saddle-point configuration for an inward N hop at the Rh(100) surface, weakest-bound atom of a 10.4 atoms/nm² N adlayer (6 per supercell), between its preferred adsorption site and its preferred subsurface site in the top 2.15 Å, others still adsorbed | rev-vdW-DF2 | vibrational frequency of N in the fixed host (lower of two modes across the path): 501 cm⁻¹ | vibrational frequency of N in the fixed host (higher of two modes across the path): 775 cm⁻¹
subsurface N interstitial at the Si-terminated NbSi2(10-12) surface, energetically most favourable site up to 2.15 Å into the slab, at 1.0 N atoms per square nanometre | rev-vdW-DF2 | vibrational frequency of N in the fixed host (lowest of three modes): 383 cm⁻¹ | vibrational frequency of N in the fixed host (middle of three modes): 390 cm⁻¹ | vibrational frequency of N in the fixed host (highest of three modes): 754 cm⁻¹
the transition state for diffusion of N into the Si/Ti-terminated Ti5Si3(0001) surface, the most weakly bound atom of an adsorbed layer of 10.4 N atoms/nm² (5 per cell), with the others left on the surface, between its most stable site up to 2.15 Å deep and that 2.15 to 4.3 Å deep | rev-vdW-DF2 | vibrational frequency of N in the fixed host (lower of two modes across the path): 276 cm⁻¹ | vibrational frequency of N in the fixed host (higher of two modes across the path): 742 cm⁻¹
an extra N atom in amorphous Ru80P20, in one cell, at the most stable site, with nearby atoms Ru 1.94, Ru 1.95, Ru 1.97, Ru 2.05, Ru 2.17 Å away | r²SCAN (remark: a learned potential made the glass) | vibrational frequency of N in the fixed host (lowest of three modes): 452 cm⁻¹ | vibrational frequency of N in the fixed host (middle of three modes): 490 cm⁻¹ | vibrational frequency of N in the fixed host (highest of three modes): 713 cm⁻¹
atomic N on the Si-terminated PtSi(011) surface, axes b < a < c, 1.3 N atoms/nm², most stable site | rev-vdW-DF2 (remark: metastable, as a structure with a displaced host atom lies lower) | vibrational frequency of N in the fixed host (lowest of three modes): 361 cm⁻¹ | vibrational frequency of N in the fixed host (middle of three modes): 427 cm⁻¹ | vibrational frequency of N in the fixed host (highest of three modes): 634 cm⁻¹